First-principles data

LaPTe [Pnma] / r2SCAN+rVV10 / unscreened plasma frequency 0.48 eV / RMS Fermi velocity 2.51 ×10⁵ m/s / ρ_0λ product 563 ×10⁻¹⁶ Ω m² / ω_p,min 0.34 eV / plasma frequency along the direction where it is highest 0.56 eV / ρλ product along the best axis 401 ×10⁻¹⁶ Ω m²
Pd2ZrY [P4/mmm] / r2SCAN / unscreened plasma frequency 5.02 eV / RMS Fermi velocity 4.60 ×10⁵ m/s / ρ_0λ product 9.67 ×10⁻¹⁶ Ω m² / ω_p,min 4.25 eV / plasma frequency along the direction where it is highest 5.36 eV / ρλ product along the best axis 8.92 ×10⁻¹⁶ Ω m²
Co4VHf [F-43m] / r2SCAN / unscreened plasma frequency 2.99 eV / RMS Fermi velocity 2.34 ×10⁵ m/s / ρ_0λ product 14.4 ×10⁻¹⁶ Ω m² / degree of transport spin polarisation -8 %
SnCuPtNi [F-43m] / r2SCAN / unscreened plasma frequency 6.98 eV / RMS Fermi velocity 7.64 ×10⁵ m/s / ρ_0λ product 7.77 ×10⁻¹⁶ Ω m²
TaFr2Po3O12 [R-3m] / r2SCAN / unscreened plasma frequency 1.61 eV / RMS Fermi velocity 3.16 ×10⁵ m/s / ρ_0λ product 62.5 ×10⁻¹⁶ Ω m² / ω_p,min 1.55 eV / plasma frequency along the direction where it is highest 1.73 eV / ρλ product along the best axis 47.4 ×10⁻¹⁶ Ω m²
NiFeNb6 [I4/mmm] / r2SCAN / unscreened plasma frequency 4.11 eV / RMS Fermi velocity 3.60 ×10⁵ m/s / ρ_0λ product 11.8 ×10⁻¹⁶ Ω m² / ω_p,min 3.48 eV / plasma frequency along the direction where it is highest 4.39 eV / ρλ product along the best axis 10.7 ×10⁻¹⁶ Ω m²
Co4NiPt [Pmmm] / r2SCAN / unscreened plasma frequency 6.28 eV / RMS Fermi velocity 4.38 ×10⁵ m/s / ρ_0λ product 7.44 ×10⁻¹⁶ Ω m² / ω_p,min 5.99 eV / plasma frequency along the direction where it is highest 6.70 eV / ρλ product along the best axis 6.22 ×10⁻¹⁶ Ω m²
Y3TeO7 [Cmcm] / r2SCAN / unscreened plasma frequency 1.39 eV / RMS Fermi velocity 2.68 ×10⁵ m/s / ρ_0λ product 70.2 ×10⁻¹⁶ Ω m² / ω_p,min 0.55 eV / plasma frequency along the direction where it is highest 2.23 eV / ρλ product along the best axis 27.7 ×10⁻¹⁶ Ω m²
WTa [P-1] / r2SCAN / unscreened plasma frequency 5.57 eV / RMS Fermi velocity 5.08 ×10⁵ m/s / ρ_0λ product 9.09 ×10⁻¹⁶ Ω m² / ω_p,min 5.21 eV / plasma frequency along the direction where it is highest 6.03 eV / ρλ product along the best axis 7.99 ×10⁻¹⁶ Ω m²
La6RhAu2 [P21/c] / r2SCAN / unscreened plasma frequency 1.64 eV / RMS Fermi velocity 1.82 ×10⁵ m/s / ρ_0λ product 36.5 ×10⁻¹⁶ Ω m² / ω_p,min 1.59 eV / plasma frequency along the direction where it is highest 1.71 eV / ρλ product along the best axis 34.7 ×10⁻¹⁶ Ω m²
SnLu3C [Pm-3m] / r2SCAN / unscreened plasma frequency 3.47 eV / RMS Fermi velocity 4.86 ×10⁵ m/s / ρ_0λ product 20.6 ×10⁻¹⁶ Ω m²
Zr2ScYAs4 [P2/m] / r2SCAN / unscreened plasma frequency 4.55 eV / RMS Fermi velocity 6.17 ×10⁵ m/s / ρ_0λ product 15.6 ×10⁻¹⁶ Ω m² / ω_p,min 4.23 eV / plasma frequency along the direction where it is highest 4.77 eV / ρλ product along the best axis 14.4 ×10⁻¹⁶ Ω m²
Au6Cu5Pd [Immm] / r2SCAN / unscreened plasma frequency 7.29 eV / RMS Fermi velocity 10.3 ×10⁵ m/s / ρ_0λ product 9.95 ×10⁻¹⁶ Ω m² / ω_p,min 7.08 eV / plasma frequency along the direction where it is highest 7.55 eV / ρλ product along the best axis 9.23 ×10⁻¹⁶ Ω m²
ordered Hf0.5Ti1.5Rh [P4mm] / r2SCAN / unscreened plasma frequency 3.67 eV / RMS Fermi velocity 4.29 ×10⁵ m/s / ρ_0λ product 16.2 ×10⁻¹⁶ Ω m² / ω_p,min 3.13 eV / plasma frequency along the direction where it is highest 3.91 eV / ρλ product along the best axis 14.4 ×10⁻¹⁶ Ω m²
PdMgSc [I4mm] / r2SCAN / unscreened plasma frequency 3.68 eV / RMS Fermi velocity 5.36 ×10⁵ m/s / ρ_0λ product 20.7 ×10⁻¹⁶ Ω m² / ω_p,min 2.16 eV / plasma frequency along the direction where it is highest 4.24 eV / ρλ product along the best axis 16.0 ×10⁻¹⁶ Ω m²
Ca2AuAl [Amm2] / r2SCAN / unscreened plasma frequency 4.75 eV / RMS Fermi velocity 5.67 ×10⁵ m/s / ρ_0λ product 13.2 ×10⁻¹⁶ Ω m² / ω_p,min 3.28 eV / plasma frequency along the direction where it is highest 5.78 eV / ρλ product along the best axis 9.61 ×10⁻¹⁶ Ω m²